DFT results

crystal & space group & system & functional & remark & result \\
\hline
Zn3MnO4 & #215 & - & PET-OMat-S (machine-learned potential) & - & shear modulus (Hill average) 36.41 GPa; Young's modulus (Hill average) 99.23 GPa; highest zone-centre vibration of the computed cell 495.3 cm⁻¹; energy of mixing from ZnO and MnO in the F-43m structure -5.000 meV/atom; Poisson's ratio (Hill average) 0.363; longitudinal speed of sound in a polycrystal 5.749 km/s \\
Cd4SSe2Te & #12 & - & r2SCAN meta-GGA & - & density of states within about 0.2 eV of the Fermi level 0.097 states/eV per atom \\
Co3YB2 & #191 & - & DFT (PBEsol) & - & density of states within about 0.2 eV of the Fermi level 0.566 states/eV per atom; Drude plasma energy (mean over directions) 4.473 eV; Drude plasma energy (in the basal plane) 2.382 eV; Drude plasma energy (along c) 6.977 eV; resistivity times mean free path, ρλ (mean over directions) 10.75 10⁻¹⁶ Ω m²; resistivity times mean free path, ρλ (in the basal plane) 31.21 10⁻¹⁶ Ω m² \\
BiAuTe2 & R-3m & - & LAK & doubtful: it includes the strain energy of another functional's geometry & formation energy -0.11 eV per atom \\
Mo4W5 & #139 & -3% isotropic strain within the (100) plane & r2SCAN meta-GGA & without LO-TO splitting & highest zone-center phonon 275 cm⁻¹ \\
CrHf2N & #71 & - & DFT (PBEsol) & - & lowest optical phonon at the zone centre (negative if imaginary) 123.5 cm⁻¹ \\
TiCaF5 & #15 & - & HLE17 & - & magnetic moment 0.14 μB per atom \\
GaSn2 & C2/m & - & DFT-LDA & - & density of states within about 0.2 eV of the Fermi level 0.472 states/eV per atom; mean Fermi velocity 11.97 10⁵ m/s \\
In2Ga2Se3Te & Cm & - & SevenNet-0+D3(BJ) (machine-learned potential) & - & formation energy -0.47 eV per atom \\
Sr3Na3AsSb2 & #189 & at 1.5 gigapascals & r2SCAN meta-GGA & - & volume 29.2 Å³ per atom \\
Nb2Al & P63/mmc & - & SevenNet-l3i5 (machine-learned potential) & - & volume 17.4 Å³ per atom \\
Zn2MgBeTe4 & #111 & - & WC & - & computed band gap 1.58 eV \\
PbGeSi4 & Imm2 & - & r2SCAN meta-GGA & doubtful: the gap is so narrow that the bands may be inverted & hole mass (harmonic mean over directions) 0.125 m_e \\
Hf3PbO8 & P-43m & - & HSE06 hybrid DFT & - & computed smallest direct gap 3.867 eV \\
AlRu6Si & #123 & - & PET-OMat-S (machine-learned potential) & without LO-TO splitting & highest zone-center phonon 294 cm⁻¹ \\
SrGeO2 & Pmmn & - & DFT (PBEsol) & without LO-TO splitting & highest zone-center phonon 739 cm⁻¹ \\